Simulation summary

## a single Al adatom at a B step (with a triangular microfacet), with Co in every second site of its edge, of Al(111)
transition-state theory on r²SCAN+rVV10 with PBEsol's prefactor results
remark: this method missed its lab check on barriers; the adatom is metastable, as it's lower once it enters or rearranges the surface; the slab's magnetism may be an artefact; the clean slab's structure differs between functionals; the added element's arrangement is assumed
hop frequency per pathway for crossing the descending step at 25 °C: 2.4e+10 s⁻¹
hop frequency per pathway for crossing the descending step at 100 °C: 6.5e+10 s⁻¹

## a single W adatom at a close-packed step of V(110)
transition-state theory on RPBE with PBEsol's prefactor results
remark: the same calculation in r2SCAN+rVV10 missed its lab check on barriers; the adatom is metastable, as it's lower once it enters or rearranges the surface
hop frequency per pathway for crossing the descending step at 25 °C: 1.5e-19 s⁻¹
hop frequency per pathway for crossing the descending step at 100 °C: 2.9e-13 s⁻¹
hop frequency per pathway for crossing the descending step at 250 °C: 4.3e-06 s⁻¹
hop frequency per pathway for crossing the descending step at 400 °C: 0.040 s⁻¹

## single rhodium adatom at the B-type step edge, with its triangular microfacet, on hafnium (0001)
transition-state theory on r²SCAN+rVV10 with PBEsol's prefactor results
remark: this method missed its lab check on barriers; the program warned about an electronic state; the slab's magnetism may be an artefact
hop frequency per pathway for crossing the descending step at 25 °C: 7.4e-17 s⁻¹
hop frequency per pathway for crossing the descending step at 100 °C: 4.1e-11 s⁻¹
hop frequency per pathway for crossing the descending step at 250 °C: 0.00014 s⁻¹
hop frequency per pathway for crossing the descending step at 400 °C: 0.61 s⁻¹

## a single Rh adatom at a B step (with a triangular microfacet) of Au(111)
transition-state theory on r²SCAN+rVV10 results
remark: this method missed its lab check on barriers; the adatom is metastable, as it's lower once it enters or rearranges the surface; functionals disagree on its spin
hop frequency per pathway for crossing the descending step at 25 °C: 1500 s⁻¹
hop frequency per pathway for crossing the descending step at 100 °C: 110000 s⁻¹
hop frequency per pathway for crossing the descending step at 250 °C: 1.4e+07 s⁻¹
hop frequency per pathway for crossing the descending step at 400 °C: 2.1e+08 s⁻¹

## a single Cu adatom at a close-packed step of Nb(110)
transition-state theory on r²SCAN+rVV10 with PBEsol's prefactor results
remark: this method missed its lab check on barriers; the program warned about an electronic state; the slab's magnetism may be an artefact
hop frequency per pathway for crossing the descending step at 25 °C: 18 s⁻¹
hop frequency per pathway for crossing the descending step at 100 °C: 2800 s⁻¹
hop frequency per pathway for crossing the descending step at 250 °C: 910000 s⁻¹
hop frequency per pathway for crossing the descending step at 400 °C: 2.3e+07 s⁻¹

## single chromium adatom at the B-type step edge, with its triangular microfacet, on platinum (111)
transition-state theory on RPBE with PBEsol's prefactor results
remark: the same calculation in r2SCAN+rVV10 missed its lab check on barriers; the saddle is unconfirmed
hop frequency per pathway for crossing the descending step at 25 °C: 91000 s⁻¹
hop frequency per pathway for crossing the descending step at 100 °C: 2.9e+06 s⁻¹
hop frequency per pathway for crossing the descending step at 250 °C: 1.4e+08 s⁻¹
hop frequency per pathway for crossing the descending step at 400 °C: 1.3e+09 s⁻¹

## single Zn adatom at an A step (with a square microfacet) of Cu(111)
transition-state theory on RPBE with r²SCAN+rVV10's prefactor results
remark: the same calculation in r2SCAN+rVV10 missed its lab check on barriers
hop frequency per pathway for crossing the descending step at 25 °C: 5.8e+09 s⁻¹
hop frequency per pathway for crossing the descending step at 100 °C: 1.9e+10 s⁻¹
hop frequency per pathway for crossing the descending step at 250 °C: 7.6e+10 s⁻¹

## single Ti adatom at an A step (with a square microfacet) of Ag(111)
transition-state theory on RPBE with r²SCAN+rVV10's prefactor results
remark: the same calculation in r2SCAN+rVV10 missed its lab check on barriers; the adatom is metastable, as it's lower once it enters or rearranges the surface
hop frequency per pathway for crossing the descending step at 25 °C: 700 s⁻¹
hop frequency per pathway for crossing the descending step at 100 °C: 56000 s⁻¹
hop frequency per pathway for crossing the descending step at 250 °C: 8.2e+06 s⁻¹
hop frequency per pathway for crossing the descending step at 400 °C: 1.3e+08 s⁻¹

## single Rh adatom at an A step (with a square microfacet) of Pd(111)
transition-state theory on PBEsol results
remark: the same calculation in r2SCAN+rVV10 missed its lab check on barriers; the adatom is metastable, as it's lower once it enters or rearranges the surface
hop frequency per pathway for crossing the descending step at 25 °C: 0.21 s⁻¹
hop frequency per pathway for crossing the descending step at 100 °C: 88 s⁻¹
hop frequency per pathway for crossing the descending step at 250 °C: 85000 s⁻¹
hop frequency per pathway for crossing the descending step at 400 °C: 3.9e+06 s⁻¹